First-principles data

OH-terminated α-cristobalite SiO2(101) with 4.9 single Si-OH groups per nm², band of the antisymmetric deformation of CH3 bonded to Hf (mixed with the bend of CH bonded to two C and Hf; 2 modes per cell) at the reacting site after the step O-H* + Hf(MeCp)2Me(OMe) → O-Hf(MeCp)Me(OMe)* + MeCpH, 1.6 nm² supercell | r²SCAN+rVV10 (remark: such values missed their lab check in r2SCAN+rVV10; the product may have lower forms) | ω_harm (intensity-weighted mean) 1415 cm⁻¹ | harmonic vibrational frequency upon H-to-D isotopic substitution 1026 cm⁻¹
polar orthorhombic hafnium(IV) oxide [No. 29], hydrogen-carbon pair (H_i–C_O), charge +1, at a 3-fold site of O, C1 symmetry, local vibrational mode: the highest of 4, mainly a stretch of C-H | r2SCAN | harmonic frequency 3055 cm⁻¹ | harmonic vibrational frequency of the deuterated defect (H → D) 2238 cm⁻¹ | harmonic LVM frequency (defect carbon as ¹³C instead of ¹²C) 3047 cm⁻¹
Ru(0001), with a quarter layer of O in hcp hollows (2×2), band of the Ru-C stretch of CH3 bonded to Ru (one mode per cell) at the reacting site after the step Pt(MeCp)Me3 → Pt(MeCp)Me2* + Me*, 1.0 nm² cell | PBEsol (remark: such values missed their lab check in r2SCAN+rVV10; the product may have lower forms) | harmonic vibrational frequency 482 cm⁻¹